First-principles data

Q: What does LAK on r2SCAN geometries give for an In atom (bonded to 6 O; 3.72 Å from the defect) at an O vacancy with one H 3.6 Å away (charge -1; as H on metal; the missing O was bonded to 2 In, 1 Ga and 1 Zn; the metals nearest to the vacant site are Zn at 1.8 Å, In at 1.8 Å, Zn at 2.5 Å, In at 2.7 Å and In at 3.5 Å) in amorphous phase of In-Ga-Zn-O with 4:1:1 cation stoichiometry (remark: such values missed their lab check, which had only other elements; a learned potential made the glass; it may ionize in a larger cell; metals trap two of the electrons, and in HSE06 such forms are almost never as stable as charge +1)?
A: The ¹¹⁵In quadrupole coupling C_Q (eQV_zz/h) is 157 MHz.

Q: What does LAK on r2SCAN geometries give for an In atom (bonded to 6 O; 3.61 Å from the defect) at an O vacancy with two H 4.1 and 4.2 Å away (charge 0; as two H on metals; the missing O was bonded to 4 In; the metals nearest to the vacant site are In at 2.3 Å, In at 2.6 Å, In at 2.6 Å, In at 2.8 Å and Zn at 3.0 Å) in amorphous In-Zn oxide (In:Zn = 1:2) (remark: such values missed their lab check, which had only other elements; a learned potential made the glass)?
A: The ¹¹⁵In quadrupole coupling C_Q (eQV_zz/h) is -222 MHz.

Q: What does r²SCAN give for an In atom (bonded to 5 O at 2.05 to 2.37 Å) in a-InGaZnO$_4$ model prepared by cooling at 3 K/ps (pristine structure from quench run 6) (remark: such values missed their lab check, which had only other elements; a learned potential made the glass)?
A: The ¹¹⁵In quadrupole coupling C_Q (eQV_zz/h) is -259 MHz and the quadrupole asymmetry parameter η is 0.70.

Task: estimate the LAK on r2SCAN geometries result for an In atom (neighbours O at 2.16, 2.20, 2.20, 2.20 and 2.21 Å; H at 1.90 Å; nearest metal In at 3.10 Å; 1.9 Å from the defect) at an O vacancy holding one H (charge +1; as H on metal; the missing O was bonded to 4 In; nearest metals In at 2.0 Å, In at 2.1 Å, In at 2.2 Å, In at 2.9 Å and In at 3.5 Å) in amorphous In2O3 (remark: such values missed their lab check, which had only other elements; a learned potential made the glass).
Answer: ¹¹⁵In quadrupole coupling C_Q (eQV_zz/h) 87 MHz and quadrupole asymmetry parameter η 0.33

Task: estimate the r²SCAN result for an In atom (bonded to 6 O at 2.07 to 2.35 Å) in amorphous phase of In-Ga-Zn-O with 3:2:1 cation stoichiometry (pristine structure from quench run 4) (remark: such values missed their lab check, which had only other elements; a learned potential made the glass).
Answer: ¹¹⁵In quadrupole coupling C_Q (eQV_zz/h) 217 MHz and quadrupole asymmetry parameter η 0.59

Q: What does r²SCAN give for an In atom (bonded to 6 O at 2.08 to 2.41 Å) (the higher in coupling of 2 such) in indium zinc oxide (amorphous, 2 In per 1 Zn) (pristine structure from quench run 7) (remark: such values missed their lab check, which had only other elements; a learned potential made the glass)?
A: The ¹¹⁵In quadrupole coupling C_Q (eQV_zz/h) is -219 MHz and the quadrupole asymmetry parameter η is 0.44.

Q: What does r²SCAN give for an In atom (bonded to 5 O; 2.59 Å from the defect) at interstitial H (charge -1; as a hydroxyl; nearest metals In at 2.6 Å, Ga at 2.6 Å, In at 2.7 Å, Ga at 2.8 Å and In at 2.8 Å) in amorphous phase of In-Ga-Zn-O with 2:3:1 cation stoichiometry (remark: such values missed their lab check, which had only other elements; a learned potential made the glass; metals trap two of the electrons, and in HSE06 such forms are almost never as stable as charge +1; includes a lasting rearrangement of the glass)?
A: The ¹¹⁵In quadrupole coupling C_Q (eQV_zz/h) is 381 MHz and the quadrupole asymmetry parameter η is 0.19.

Task: estimate the r²SCAN result for an In atom (bonded to 5 O; 3.90 Å from the defect) at an O vacancy (charge 0; the missing O was bonded to 2 In and 1 Ga; nearest metals In at 1.7 Å, Ga at 1.9 Å, In at 2.4 Å, In at 3.4 Å and In at 3.4 Å) in indium gallium oxide (amorphous, 2 In per 1 Ga) (remark: such values missed their lab check, which had only other elements; a learned potential made the glass; it may ionize in a larger cell).
Answer: ¹¹⁵In quadrupole coupling C_Q (eQV_zz/h) 361 MHz and quadrupole asymmetry parameter η 0.58